Simulation summary

| compound | space group | system | theory | remark | result |
|---|---|---|---|---|---|
| ordered VSe₁.₅Te₀.₅ | - | two-dimensional crystal | HSE06 | - | largest atomic spin magnetic moment 1.396 Bohr magnetons |
| PbSiGe₂ | P3m1 | - | PBEsol | doubtful: it includes the strain energy of another functional's geometry | ΔEf 0.2 eV atom⁻¹ |
| Sn₂Mg₂STe₃ | Pmmm | +4.5% biaxial strain in the (001) plane | PBEsol | - | density of states within about 0.2 eV of the Fermi energy 0.086 states/eV per atom; E_strain 29.88 meV per atom; mean in-plane normal stress in the tension-positive convention 3.803 GPa |
| Al₂PtRh | P4/mmm | - | r²SCAN | - | density of states within about 0.2 eV of the Fermi energy 0.383 states/eV per atom; avg. Fermi velocity vF 6.144 10⁵ m/s |